DFT results

| Crystal | Space group | Method | ab-plane hole mass [mₑ] | Hole effective mass along c [mₑ] |
|---|---|---|---|---|
| tetragonal Br2 Cl1 Pb1 Rb1 | I4/mcm, #140 | r2SCAN+rVV10 | 0.30 | 0.28 |